First-principles data

With rev-vdW-DF2, we obtain for CH3C(CH)OH* dissociation to CH3C(C)OH* + H* at the (111) surface of rhodium (remark: this method missed its lab check) an Ea from the adsorbed reactant of 0.14 eV.

Calculations on the reaction Ni(CO)* → Ni* + CO* on Al/Ni-terminated NiAl(110) with rev-vdW-DF2 (remark: this method missed its lab check) yield an Ea from the adsorbed reactant of 0.68 eV.

Calculations on the surface reaction cyclo[CH2CH2CH2CH2CH2](ads) → cyclo[CH2CH2CH2CH2CH](ads) + H(ads) on Cu(111) with RPBE//rev-vdW-DF2 (remark: the reactant is unbound in this method, so this means little) yield an Ea from the adsorbed reactant of 1.74 eV.

Calculations on MoO2Cl2* → MoOCl2* + O* on Mo(110) already carrying 7.1 × 10¹⁴ CH3/cm² (in-plane cell area 1.12 nm²) with rev-vdW-DF2 (remark: this method missed its lab check on clean surfaces' barriers; the saddle has no imaginary mode on a rigid slab) yield an Ea from the adsorbed reactant of 0.21 eV, a TS energy vs. gas-phase reactant of -2.59 eV and a ΔΔE_TS (covered − clean, each vs. gas phase) of 2.11 eV.